Simulation summary

| Compound | Space group | Method | Result |
|---|---|---|---|
| Ru2 Ta3 W1 | Imma | r2SCAN | electric field gradient V_zz at W 5.24 ×10²¹ V/m²; electric field gradient asymmetry η at the tungsten nucleus 0.27 |
| Al3 La1 Rh2 | P6/mmm | r2SCAN | electric field gradient V_zz at Al -2.95 ×10²¹ V/m²; electric field gradient asymmetry η at the aluminum nucleus 0.87; magnitude of C_Q(Al) 10.5 MHz; maximum aluminum nuclear quadrupole resonance (NQR) frequency 2.83 MHz |
| At1 Mn1 S1 | Pmmn | r2SCAN+rVV10 | electric field gradient V_zz at Mn -1.01 ×10²¹ V/m²; electric field gradient asymmetry η at the manganese nucleus 0.53; magnitude of C_Q(Mn) 8.10 MHz; maximum manganese nuclear quadrupole resonance (NQR) frequency 2.31 MHz; electric field gradient V_zz at S -4.45 ×10²¹ V/m²; electric field gradient asymmetry η at the sulfur nucleus 0.73 |
| Ca1 Co1 F6 Sr1 | P3̄1c | r2SCAN+U | electric field gradient V_zz at F 4.63 ×10²¹ V/m²; electric field gradient asymmetry η at the fluorine nucleus 0.47 |